Simulation summary

Task: estimate the RPBE//rev-vdW-DF2 result for the reaction SiH3CH3* → CH3* + SiH3* on Si-terminated PtSi(011) (axes b < a < c) precovered with 15.8 Si per nm² (periodic surface cell of 1.58 square nanometres) (remark: the search may have missed a lower arrangement of the layer; the reactant is unbound in this method, so this means little).
Answer: E$_{TS}$ − E$_{IS}$, with the adsorbed reactant as initial state 1.95 eV